First-principles data

GeMoO₄ (#14) was studied in r2SCAN, where its V/N equals 10.0 Å³ per atom.

Within r2SCAN, NaSrTiRuO₆ (#82) is found to have a site magnetic moment (max.) of 1.42 μ_B, a J_s of 0.00 T and an energetic preference for ferromagnetism over the lowest-lying alternative ordering of -132.4 meV per magnetic atom.

Within r2SCAN, BeH(BH4) (C2221) is found to have a mass of H₂ liberated in step 1 per unit mass of starting material of 8.78 %.

P8O17 (P21/m) was studied in r2SCAN+rVV10, where its elastic shear modulus equals 29 GPa and its Young's modulus E equals 71 GPa.

As2O3 (Cc) was studied in r2SCAN+D3, where its energy barrier for interlayer sliding equals 2.39 meV Å⁻² and its interlayer slip barrier (harder-to-shear interface if there are two) equals 2.39 meV Å⁻².

VOF (#2) was studied in r2SCAN+U, where its bulk modulus equals 169 GPa.

Within r2SCAN, WRe₃C₂ (#156) is found to have an elastic shear modulus of 239.3 GPa and a Young's modulus E of 598 GPa.

Within r2SCAN, the La₂HfO₅ (110) surface (#62) is found to have a surface energy γ of 0.96 J m-2.

Within r2SCAN, Sc₇N (#4) is found to have a site magnetic moment (max.) of 0.51 μ_B, a J_s of 0.34 T and an absolute spin polarisation at the Fermi level of 1 %.

W2Al4Si (C2/m) was studied in G0W0 from HSE06 with spin-orbit coupling, where its E_inv (G0W0, negative for inverted bands) equals 0.20 eV, its energy margin of the topological classification (G0W0) equals 0.20 eV and its lasting inversion energy from one-shot GW equals 0.20 eV.

Mg₃NiFe₂Sc₂Mo₄O₁₆ (#10) was studied in r2SCAN+U, where its elastic shear modulus equals 64 GPa and its Young's modulus E equals 171 GPa.

Cu₃MoO₆ (#2) was studied in r2SCAN, where its D_calc equals 5.33 g cm⁻³, its E_coh equals 4.63 eV atom⁻¹ and its D(E_F) equals 0.211 per eV per atom.

Within r2SCAN, Ba3Mo2As4 (F-43m) is found to have a calculated smallest valence-to-conduction band separation at the same k-point of 0.66 eV.

ordered Cs₀.₁₂₅K₀.₇₅Na₀.₁₂₅Ge₀.₅Si₀.₅ (#14) was studied in r2SCAN, where its V/N equals 35.8 Å³ per atom.

Within r2SCAN, Ca₂Mg₇Al₃P₉ (#173) is found to have a bulk modulus of 62 GPa.

Within r2SCAN, Y₂Cr₃Sn₅ (#38) (remark: the magnetic order is undecided) is found to have a site magnetic moment (max.) of 3.08 μ_B, a J_s of 0.19 T and an absolute spin polarisation at the Fermi level of 26 %.

Within r2SCAN, Y2Mn2O3S2 (I4/mmm) is found to have a site magnetic moment (max.) of 3.78 μ_B, a J_s of 0.00 T and an energetic preference for ferromagnetism over the lowest-lying alternative ordering of -254.8 meV per magnetic atom.

CoWBO₆ (#150) was studied in r2SCAN+U, where its V/N equals 10.2 Å³ per atom.

the AgPb₃Se₃Br (110) surface (#221) was studied in r2SCAN+rVV10 (remark: perhaps lowered by a distortion), where its surface energy γ equals 0.30 J m-2.

PbTcO₃ (#167) was studied in HSE06, where its calculated E_gap equals 2.57 eV.

Within r2SCAN, TlAsO3 (P21) is found to have a V/N of 18.6 Å³ per atom.

The (0001) surface of MgZnSnSb2Te (P3m1) was studied in r2SCAN+rVV10, where its surface energy γ equals 0.30 J m-2.

Ba₃ZnTiN₄ (#52) (treated as non-magnetic) was studied in r2SCAN, where its calculated E_gap equals 1.82 eV.

Mn₃Ga (#221) was studied in r2SCAN, where its stabilisation of the most favourable collinear or non-collinear magnetic structure with respect to FM equals 159 meV per magnetic atom.